the reaction N2H4* → NH2NH* + H* on Mo(110) precovered with 8.0 O per nm², 1.12 nm² cell; harmonic transition-state theory on optB88-vdW//rev-vdW-DF2 (remark: the same calculation in rev-vdW-DF2 missed its lab check on clean surfaces' barriers; the barrier may be too high, as the path starts above the reactants' lowest state); log10 of the forward rate constant in s⁻¹ (200 °C) 2.0; log10 of the forward rate constant in s⁻¹ (300 °C) 3.8; log10 of the forward rate constant in s⁻¹ (400 °C) 5.1; log10 of the backward rate constant in s⁻¹ (300 °C, per site at unit coverages) -2.5
the reaction Ir(CH2CHCHCH2)(Cp)* → Ir(cyclo[CCHCHCHCH])(CH2CHCHCH2)* + H* on Ir(211); harmonic transition-state theory on rev-vdW-DF2 (remark: this method missed its lab check on barriers; the barrier may be far too high, as the path may not begin at the reactant's lowest pose; DFT didn't follow the whole path); log10 of the forward rate constant in s⁻¹ (200 °C) 4.1; log10 of the forward rate constant in s⁻¹ (300 °C) 5.7; log10 of the forward rate constant in s⁻¹ (400 °C) 6.8; log10 of the backward rate constant in s⁻¹ (300 °C, per site at unit coverages) -11.9; log10 of the reaction probability per collision from the gas (300 °C) 0.0
splitting of surface-bound SiHF into surface-bound SiH and one fluorine adatom on the silicon/titanium-terminated (131) face of C54 TiSi2 (a-axis shortest, c-axis longest); harmonic transition-state theory on RPBE//rev-vdW-DF2 (remark: the saddle is mainly another motion than the bond's breaking); log10 of the forward rate constant in s⁻¹ (200 °C) 10.2; log10 of the forward rate constant in s⁻¹ (300 °C) 10.6; log10 of the forward rate constant in s⁻¹ (400 °C) 10.9; log10 of the backward rate constant in s⁻¹ (300 °C, per site at unit coverages) 4.5
the reaction Ru(cymene)(tmm)* → Ru(tmm)* + cymene* on Ru(0001), cymene: p-cymene, tmm: trimethylenemethane; harmonic transition-state theory on RPBE//rev-vdW-DF2 (remark: DFT didn't follow the whole path; the saddle is mainly another motion than the bond's breaking; the reactant is unbound in this method, so this means little); log10 of the forward rate constant in s⁻¹ (200 °C) 6.1; log10 of the forward rate constant in s⁻¹ (300 °C) 7.2; log10 of the forward rate constant in s⁻¹ (400 °C) 8.1
cleavage of hydrogen from surface-bound CH3NH2, with CH3NH and H both staying adsorbed, on θ-CuAl2(001) terminated by aluminum; harmonic transition-state theory on RPBE//rev-vdW-DF2; log10 of the forward rate constant in s⁻¹ (200 °C) 4.8; log10 of the forward rate constant in s⁻¹ (300 °C) 6.3; log10 of the forward rate constant in s⁻¹ (400 °C) 7.4; log10 of the backward rate constant in s⁻¹ (300 °C, per site at unit coverages) 4.0; log10 of the reaction probability per collision from the gas (300 °C) -5.4
scission of SiH2I2* into SiHI2* and H* on the (011) face of PtSi terminated by Si (axes b < a < c); harmonic transition-state theory on r²SCAN+rVV10//rev-vdW-DF2 (remark: the same calculation in rev-vdW-DF2 missed its lab check on barriers; the barrier may be too low, as DFT didn't follow the whole path); log10 of the forward rate constant in s⁻¹ (200 °C) 9.8; log10 of the forward rate constant in s⁻¹ (300 °C) 10.3; log10 of the forward rate constant in s⁻¹ (400 °C) 10.6; log10 of the backward rate constant in s⁻¹ (300 °C, per site at unit coverages) -3.6; log10 of the reaction probability per collision from the gas (300 °C) -1.3
reaction NiCp2* → Ni(cyclo[CCHCHCHCH])(Cp)* + H* on Ni/Si-terminated NiSi(111) precovered with 2.6 H per nm², 1.54 nm² cell; harmonic transition-state theory on RPBE//rev-vdW-DF2 (remark: may be too fast, as any rise to the separated fragments isn't counted); log10 of the forward rate constant in s⁻¹ (200 °C) 4.4; log10 of the forward rate constant in s⁻¹ (300 °C) 6.1; log10 of the forward rate constant in s⁻¹ (400 °C) 7.3
the reaction WOCl3* → WCl3* + O* on W(110); harmonic transition-state theory on RPBE//rev-vdW-DF2 (remark: the saddle has no imaginary mode on a rigid slab; further bonds break past the saddle); log10 of the forward rate constant in s⁻¹ (200 °C) 2.9; log10 of the forward rate constant in s⁻¹ (300 °C) 4.6; log10 of the forward rate constant in s⁻¹ (400 °C) 5.9; log10 of the backward rate constant in s⁻¹ (300 °C, per site at unit coverages) 1.5
Ti(CH3)Cl3* + AlH3* ⟶ Ti(CH3)Cl2* + AlH3Cl* step at the Al-terminated γ-TiAl (110) slab; harmonic transition-state theory on rev-vdW-DF2 (remark: this method missed its lab check on barriers); log10 of the forward rate constant in s⁻¹ (200 °C, per site at unit coverages) 0.8; log10 of the forward rate constant in s⁻¹ (300 °C, per site at unit coverages) 3.0; log10 of the forward rate constant in s⁻¹ (400 °C, per site at unit coverages) 4.6
loss of one Cl atom from adsorbed Nb(CH3)Cl2 to the surface, forming Nb(CH3)Cl* and Cl*, on Si-terminated NbSi2(10-12); harmonic transition-state theory on optB88-vdW//rev-vdW-DF2 (remark: the same calculation in rev-vdW-DF2 missed its lab check on barriers; the surface itself rearranges); log10 of the forward rate constant in s⁻¹ (200 °C) 7.3; log10 of the forward rate constant in s⁻¹ (300 °C) 8.3; log10 of the forward rate constant in s⁻¹ (400 °C) 9.0
reaction cyclo[CH(SiCl2)CHCHCHCH]* → (Cp)* + SiCl2* on Si-terminated NiSi2(111); harmonic transition-state theory on RPBE//rev-vdW-DF2 (remark: a much lower path may exist); log10 of the forward rate constant in s⁻¹ (200 °C) -1.6; log10 of the forward rate constant in s⁻¹ (300 °C) 1.2; log10 of the forward rate constant in s⁻¹ (400 °C) 3.2; log10 of the backward rate constant in s⁻¹ (300 °C, per site at unit coverages) 2.1
reaction Cu(iPr-amd)* → Cu(CH3CH(CH3)NC(CH3)NC(CH3)CH3)* + H* on Cu(111), iPr-amd: N,N'-diisopropylacetamidinate; harmonic transition-state theory on rev-vdW-DF2 (remark: this method missed its lab check on barriers); log10 of the forward rate constant in s⁻¹ (200 °C) 6.9; log10 of the forward rate constant in s⁻¹ (300 °C) 8.0; log10 of the forward rate constant in s⁻¹ (400 °C) 8.9; log10 of the backward rate constant in s⁻¹ (300 °C, per site at unit coverages) 5.1; log10 of the reaction probability per collision from the gas (300 °C) 0.0
loss of one F atom from adsorbed RuF2 to the surface, forming RuF* and F*, on Al-terminated RuAl(100); harmonic transition-state theory on optB88-vdW//rev-vdW-DF2 (remark: the same calculation in rev-vdW-DF2 missed its lab check on barriers; the barrier may be too low, as DFT didn't follow the whole path; an earlier saddle may be higher); log10 of the forward rate constant in s⁻¹ (200 °C) 11.6; log10 of the forward rate constant in s⁻¹ (300 °C) 11.9; log10 of the forward rate constant in s⁻¹ (400 °C) 12.1; log10 of the backward rate constant in s⁻¹ (300 °C, per site at unit coverages) 7.4
Al(CH2CHCH2)(CH3)* fragmentation step giving Al(CH3)* + CH2CHCH2* on a CoAl(110) slab with an Al/Co mixed termination; harmonic transition-state theory on optB88-vdW//rev-vdW-DF2 (remark: the same calculation in rev-vdW-DF2 missed its lab check on barriers); log10 of the forward rate constant in s⁻¹ (200 °C) 11.5; log10 of the forward rate constant in s⁻¹ (300 °C) 11.8; log10 of the forward rate constant in s⁻¹ (400 °C) 12.0; log10 of the backward rate constant in s⁻¹ (300 °C, per site at unit coverages) 8.8
reaction cyclo[CH(SiI2)CHCHCHCH]* → (Cp)* + SiI2* on Si-terminated CoSi2(111); harmonic transition-state theory on RPBE//rev-vdW-DF2; log10 of the forward rate constant in s⁻¹ (200 °C) 10.3; log10 of the forward rate constant in s⁻¹ (300 °C) 10.9; log10 of the forward rate constant in s⁻¹ (400 °C) 11.4; log10 of the backward rate constant in s⁻¹ (300 °C, per site at unit coverages) 7.0
the reaction MoH(NH2)Cp2* → MoHCp2* + NH2* on Mo/N-terminated β-Mo2N(001); harmonic transition-state theory on RPBE//rev-vdW-DF2; log10 of the forward rate constant in s⁻¹ (200 °C) 6.4; log10 of the forward rate constant in s⁻¹ (300 °C) 7.6; log10 of the forward rate constant in s⁻¹ (400 °C) 8.5; log10 of the backward rate constant in s⁻¹ (300 °C, per site at unit coverages) 7.1
reaction Rh(CH2CHCHCH2)(Cp)* → Rh(CH2CHCCH2)(Cp)* + H* on Rh(211); harmonic transition-state theory on r²SCAN+rVV10//rev-vdW-DF2 (remark: the same calculation in rev-vdW-DF2 missed its lab check on barriers; the slab's lower magnetic state isn't used); log10 of the forward rate constant in s⁻¹ (200 °C) 3.6; log10 of the forward rate constant in s⁻¹ (300 °C) 5.2; log10 of the forward rate constant in s⁻¹ (400 °C) 6.3; log10 of the backward rate constant in s⁻¹ (300 °C, per site at unit coverages) -2.8; log10 of the reaction probability per collision from the gas (300 °C) 0.0
bond-breaking step that turns adsorbed AlH2I into adsorbed AlH2 plus iodine adatom on Al/Rh-terminated RhAl(110); harmonic transition-state theory on r²SCAN+rVV10//rev-vdW-DF2 (remark: the same calculation in rev-vdW-DF2 missed its lab check on barriers; a bond is so stretched that an adsorbate may be little more than its pieces; the barrier may be far too high, as the path may not begin at the reactant's lowest pose; the saddle is mainly another motion than the bond's breaking); log10 of the forward rate constant in s⁻¹ (200 °C) 3.7; log10 of the forward rate constant in s⁻¹ (300 °C) 5.1; log10 of the forward rate constant in s⁻¹ (400 °C) 6.1
the reaction SiI3N(C(CH3)(NCH(CH3)2))(CH(CH3)2)* → iPr-amd* + SiI3* on Ni-terminated δ-Ni2Si(100) (axes b < a < c), iPr-amd: N,N'-diisopropylacetamidinate; harmonic transition-state theory on r²SCAN+rVV10//rev-vdW-DF2 (remark: the same calculation in rev-vdW-DF2 missed its lab check on barriers; a lower, chelated state may have been missed; the path may rise further; only an estimate, as no saddle converged; further bonds break past the saddle); log10 of the forward rate constant in s⁻¹ (200 °C) 11.5; log10 of the forward rate constant in s⁻¹ (300 °C) 11.6; log10 of the forward rate constant in s⁻¹ (400 °C) 11.7
surface reaction Al(C2H5)Br_ads → AlBr_ads + C2H5_ads on Al3Ta(110), Al termination; harmonic transition-state theory on RPBE//rev-vdW-DF2 (remark: the saddle has no imaginary mode on a rigid slab); log10 of the forward rate constant in s⁻¹ (200 °C) 3.9; log10 of the forward rate constant in s⁻¹ (300 °C) 5.3; log10 of the forward rate constant in s⁻¹ (400 °C) 6.4
bond-breaking step that turns adsorbed NH2 into adsorbed NH plus hydrogen adatom on N/Ti-terminated TiN(100); harmonic transition-state theory on r²SCAN+rVV10//rev-vdW-DF2 (remark: the same calculation in rev-vdW-DF2 missed its lab check on barriers); log10 of the forward rate constant in s⁻¹ (200 °C) -4.0; log10 of the forward rate constant in s⁻¹ (300 °C) -1.2; log10 of the forward rate constant in s⁻¹ (400 °C) 0.8; log10 of the backward rate constant in s⁻¹ (300 °C, per site at unit coverages) 7.2
the reaction CHCHCHCHCO* + O* → CCHCHCHCO* + OH* on Co(0001); harmonic transition-state theory on rev-vdW-DF2 (remark: this method missed its lab check on barriers); log10 of the forward rate constant in s⁻¹ (200 °C, per site at unit coverages) 1.8; log10 of the forward rate constant in s⁻¹ (300 °C, per site at unit coverages) 3.8; log10 of the forward rate constant in s⁻¹ (400 °C, per site at unit coverages) 5.3; log10 of the backward rate constant in s⁻¹ (300 °C, per site at unit coverages) 5.3
reaction SiCl* + H* → HCl* + Si* on Si-terminated hexagonal MoSi2(10-11); harmonic transition-state theory on r²SCAN+rVV10//rev-vdW-DF2 (remark: the same calculation in rev-vdW-DF2 missed its lab check on barriers); log10 of the forward rate constant in s⁻¹ (200 °C, per site at unit coverages) -7.5; log10 of the forward rate constant in s⁻¹ (300 °C, per site at unit coverages) -3.9; log10 of the forward rate constant in s⁻¹ (400 °C, per site at unit coverages) -1.4; log10 of the backward rate constant in s⁻¹ (300 °C, per site at unit coverages) 7.3
the reaction cyclo[CH(SiI3)CHCHCHCH]* → cyclo[CH(SiI2)CHCHCHCH]* + I* on Si-terminated TiSi(210) (axes b < c < a); harmonic transition-state theory on optB88-vdW//rev-vdW-DF2 (remark: the same calculation in rev-vdW-DF2 missed its lab check on barriers; the saddle is mainly another motion than the bond's breaking); log10 of the forward rate constant in s⁻¹ (200 °C) 11.3; log10 of the forward rate constant in s⁻¹ (300 °C) 11.3; log10 of the forward rate constant in s⁻¹ (400 °C) 11.3; log10 of the backward rate constant in s⁻¹ (300 °C, per site at unit coverages) 1.4; log10 of the reaction probability per collision from the gas (300 °C) 0.0